Q: What does HSE06 give for Ti2PtNiAl2 (P-6m2) (remark: doubtful: it includes the strain energy of another functional's geometry)?
A: The formation energy per atom is -0.76 eV per atom.

Task: estimate the r²SCAN result for LiYI4 (P2/m) (remark: doubtful: it includes the strain energy of another functional's geometry).
Answer: formation energy per atom -1.73 eV per atom

Task: estimate the r2SCAN+rVV10 result for HgZn2Se3(010) surface (Cc) (18.5 Å thick layer) (remark: doubtful: it includes the strain energy of another functional's geometry).
Answer: surface energy γ 0.43 J/m^2

Q: What does GGA-PBEsol give for the Zn_Au defect (site 1 of 5) in Au5In9Sn (Cm) (1 out of 15)?
A: The D(E) averaged from about 0.4 eV below to about 0.4 eV above E_F is 0.333 states/eV per atom.

Q: What does vdW-DF2 give for ZrSnPt3Se10 (P3m1)?
A: The D(E) averaged from about 0.4 eV below to about 0.4 eV above E_F is 0.200 states/eV per atom.

Q: What does r²SCAN give for CoNi2Te2(010) surface (Ibam) (10.4 Å thick layer)?
A: The D(E) averaged from about 0.2 eV below to about 0.2 eV above E_F is 0.689 states/eV per atom.

Task: estimate the r²SCAN result for ScIn3Al3N7 (Cm).
Answer: formation energy per atom -0.97 eV per atom

Q: What does SevenNet-l3i5 (machine-learned potential) give for the (100) surface of KIO2F2 (Pca21) (8.3 Å film)?
A: The surface energy γ is 0.23 J/m^2.

Q: What does r2SCAN+SOC give for the (101) surface of BaLa4 (I4/mmm) (7.3 Å film)?
A: The calculated E_gap is 0.00 eV.

Q: What does WC give for the neutral V_Pb defect in TiPdPb (F-43m) (simulation box of 24 atoms)?
A: The calculated occupied-unoccupied gap is 0.000 eV.

Task: estimate the PET-OMat-S (machine-learned potential) result for ZrNbCAs (P-3m1).
Answer: V/N 15.5 A^3/atom

Task: estimate the GGA-PBEsol result for the Sn_Al defect in 211 MAX phase Nb2AlC (25% Sn substitution).
Answer: D(E) averaged from about 0.4 eV below to about 0.4 eV above E_F 0.414 states/eV per atom

Q: What does MACE-MPA-0+D3(BJ) (machine-learned potential) give for a neutral Cd vacancy in a sheet of CdI2 (36-atom cell, I-rich)?
A: The E_f is -0.72 eV.

Task: estimate the r²SCAN result for a two-dimensional crystal of ordered GeSe0.5Te0.5.
Answer: calculated E_gap 0.61 eV

Task: estimate the GGA-PBEsol result for the Zr_Ca defect in CaYAuSn (F-43m) (25% Zr substitution).
Answer: D(E) averaged from about 0.4 eV below to about 0.4 eV above E_F 0.595 states/eV per atom

Q: What does r2SCAN+D3(BJ) give for a neutral S vacancy (next to 1 Ac, 3 Na and 2 Y) in Na2AcYS4 (P2/m) (32-atom cell)?
A: The calculated largest energy gap near the Fermi level is 2.384 eV and the calculated occupied-unoccupied gap is 0.285 eV.

Task: estimate the r2SCAN+D4 result for SrZnBiH(11-20) surface (P3m1) (13.5 Å thick layer).
Answer: surface energy γ 0.65 J/m^2

Task: estimate the r²SCAN result for Sc3AsSe2 (C2/m).
Answer: V/N 20.5 A^3/atom

Q: What does r²SCAN give for AgCd2AlS4 (I-42m)?
A: The calculated E_gap is 1.78 eV.

Q: What does r2SCAN+D3(BJ) give for a two-dimensional crystal of MgTe (R-3m) (1 ML)?
A: The EA is 2.79 eV.

Q: What does GGA-PBEsol give for CaYSeS (R3m)?
A: The Debye temperature derived from elastic moduli is 380.6 K.

Task: estimate the HSE06 result for In substituting for Zn (next to 4 Te) in Cd2Zn2STe3 (Pm) (1 in 8) (remark: doubtful: it includes the strain energy of another functional's geometry).
Answer: energy of substitution 1.47 eV

Q: What does r²SCAN give for the (010) surface of Ca2Zn3Al (Cm) (8.9 Å film)?
A: The D(E) averaged from about 0.2 eV below to about 0.2 eV above E_F is 0.558 states/eV per atom.

Task: estimate the r²SCAN result for the neutral V_Zn defect (next to 2 Pd and 8 Zn) in ZrPdZn11 (P-1) (simulation box of 26 atoms).
Answer: average outward displacement of the defect's nearest neighbors -0.091 angstrom and maximum host-atom displacement 0.152 angstrom